Calculated properties

Formula & Method & Remark & Result \\
\hline
tetragonal Cu2HgSiTe4(001)/orthorhombic PbZrO3(001) interface & r²SCAN+rVV10 & - & W_sep 0.770 J m⁻²; shortest film–substrate distance 1.92 Å; interface dipole 0.298 eV \\
tetragonal Ti5Te4(110)/hexagonal Dy(0001) interface, fit 3 & r²SCAN+rVV10 & - & W_sep 1.82 J m⁻²; shortest film–substrate distance 2.98 Å; Φ(Ti5Te4) − Φ(Dy) 0.427 eV \\
trigonal CaZn2P2(0001)/cubic CsPbF3(100) interface & r²SCAN+rVV10 & - & W_sep 0.525 J m⁻²; shortest film–substrate distance 2.08 Å; interface dipole 2.85 eV \\
Zn0.5Cd0.5Se/Hg0.25Zn0.5Cd0.25Se heterojunction (substrate: InP(001)) & HSE06 + spin-orbit coupling & - & conduction band offset E_c(Hg0.25Zn0.5Cd0.25Se) − E_c(Zn0.5Cd0.5Se) -0.355 eV; valence band offset E_v(Zn0.5Cd0.5Se) − E_v(Hg0.25Zn0.5Cd0.25Se) -0.145 eV; calculated band gap E_g of Zn0.5Cd0.5Se 1.75 eV; calculated band gap E_g of Hg0.25Zn0.5Cd0.25Se 1.25 eV \\
chalcopyrite BeGeAs2 & r²SCAN+rVV10 & - & bulk modulus B_0 79 GPa \\
tetragonal InGaAs2(100) [zincblende (110)]/orthorhombic SrN6(011) interface & r²SCAN+rVV10 & - & W_sep 0.581 J m⁻²; shortest film–substrate distance 2.14 Å; interface dipole 0.615 eV \\
fcc Al(100)/orthorhombic Ag2BaSnSe4(010) interface & r²SCAN+rVV10 & - & shortest film–substrate distance 2.41 Å; interface dipole -0.645 eV \\
GaN–Hf0.8Ho0.2O1.9 interface & r²SCAN with hybrid band edges & a learned potential made the glass; this method failed a lab check: barrier for electrons; 4f levels left out & conduction band offset E_c(Hf0.8Ho0.2O1.9) − E_c(GaN) 1.86 eV \\
film of tetragonal NbAs(101) on rhombohedral RbSmS2(10-14), fit 3 & r²SCAN+rVV10 with HSE06 band edges & this method failed a lab check: a barrier's change between two metals on one substrate; 4f levels left out & φ_Bn 0.551 eV; φ_Bp 2.54 eV \\
I4/mmm Gd2BiO2(101) on R-3c Ga2O3(01-12) & r²SCAN+rVV10 with HSE06 band edges & this method failed a lab check: a barrier's change between two metals on one substrate; 4f levels left out & φ_Bn 1.01 eV; φ_Bp 3.62 eV \\
R-3m RbHoSe2(0001) on Pnma MgB4(100), fit 2 & r²SCAN+rVV10 with HSE06 band edges & 4f levels left out & valence band offset E_v(RbHoSe2) − E_v(MgB4) -1.30 eV; conduction band offset E_c(RbHoSe2) − E_c(MgB4) 0.593 eV \\
WSi2(110)–ML ZrS2 interface & r²SCAN+rVV10 & - & work of separation without relaxation 0.981 J m⁻²; vertical distance between the monolayer and the surface 2.62 Å; contact work function 4.29 eV; change in E_vac after adding the 2D layer 0.934 eV \\
cubic ScAl3(100)/tetragonal Cu2CdSnS4(001) interface & r²SCAN+rVV10 & this method failed a lab check: work of separation & W_sep 1.43 J m⁻² \\
GaSe/ZnPS3 vdW heterojunction & r²SCAN+rVV10 & - & interlayer binding energy 13.0 meV/Å^2; vertical distance between the layers 3.58 Å; interface dipole 0.0281 eV \\
C2/m CuAl(11-2) on Pm-3m RbCaF3(110) & r²SCAN+rVV10 & this method failed a lab check: work of separation & W_sep 1.11 J m⁻² \\
P63/mmc Zr2InN(0001) on Fm-3m Ir(111) & r²SCAN+rVV10 & - & W_sep 6.38 J m⁻²; shortest film–substrate distance 2.57 Å; Φ(Zr2InN) − Φ(Ir) -0.941 eV \\